Computed values

At the GGA-PBEsol level, Pt substituting for Ir in Ba4IrO6 (space group R-3c) (1 in 4) shows a M_tot per cell of 3 μ_B and a maximum local spin moment of 0.479 μ_B.